DFT results

DFT-LDA run on MnPt8 (I4/mmm) (remark: doubtful: it includes the strain energy of another functional's geometry) finished: formation energy = -0.1 eV/atom